Calculated properties

r²SCAN on HSE06 geometries gives Os on Al's site in wurtzite AlN (space group P63mc) (charge -2, spin 3/2, about C3v symmetry, nucleus: Al with 4 N at 1.82 to 1.93 Å, 2.84 Å from the atom with the most spin, mean of 3 alike) a quadrupole coupling eQVzz/h of ²⁷Al of -6.01 MHz and a net spin on the atom (in its Voronoi cell) of 0.029 electrons.
PBEsol on HSE06 geometries predicts that Hf at the Al position next to F at the O position (HfAl–FO) in corundum (Al₂O₃) (charge -1, spin 1/2, about C1 symmetry, nucleus: Al with 1 F at 1.76 Å and 5 O at 1.93 to 2.01 Å, 3.01 Å from the atom with the most spin) has a quadrupole coupling eQVzz/h of ²⁷Al of -4.58 MHz and a net spin on the atom (in its Voronoi cell) of 0.070 electrons.